Q: What does r²SCAN0 give for monoclinic lithium caesium sulphate?
A: The net magnetization is 0.0 μB/atom.

Q: What does r²SCAN+rVV10 give for manganese(II) chromate in C2/m?
A: The net magnetization is 0.8 μB/atom.
Experiment gives Mn0.5Cr0.5O2 (alloy, orthorhombically distorted rutile, CaCl2 type, Pnnm) a saturation moment per atom of 0.107 μB.

Task: estimate the DFT (PBE) result for PdMg2H in I4/mcm.
Answer: net magnetization 0.0 μB/atom

Task: estimate the r2SCAN meta-GGA result for Ti2MoB6 in R-3m.
Answer: net magnetization 0.0 μB/atom

Q: What does DFT (PBE) give for SnSr2 in P-62m?
A: The net magnetization is 0.0 μB/atom.

Task: estimate the r²SCAN+D4 result for SiNF in Pca21.
Answer: net magnetization 0.0 μB/atom

Q: What does r²SCAN+rVV10 give for Al3PS3 in R-3m?
A: The net magnetization is 0.0 μB/atom.

Task: estimate the HSE06 hybrid DFT result for MnCuF4 in C2/m.
Answer: net magnetization 0.7 μB/atom

Task: estimate the r2SCAN meta-GGA result for Al9Y2Ca4Li3 in R-3m.
Answer: net magnetization 0.0 μB/atom

Q: What does r2SCAN meta-GGA give for IrBaSi3 in I4mm?
A: The net magnetization is 0.0 μB/atom.

Q: What does r2SCAN meta-GGA give for Cu2Ge2Te3 in R-3m?
A: The net magnetization is 0.0 μB/atom.

Q: What does r2SCAN meta-GGA give for V3MgCu4KO13 in P21/m?
A: The net magnetization is 0.0 μB/atom.

Task: estimate the r²SCAN+U result for Mn7Ni4CdF24 in P2.
Answer: net magnetization 0.0 μB/atom

Q: What does r2SCAN meta-GGA give for ZnFeMn2 in P4/nmm?
A: The net magnetization is 0.0 μB/atom.

Q: What does r²SCAN+rVV10 give for TaFeSe3 in C2/m?
A: The net magnetization is 0.0 μB/atom.

Q: What does r2SCAN meta-GGA give for Ga2Pa in I41/amd (remark: the magnetic order is undecided)?
A: The net magnetization is 0.0 μB/atom.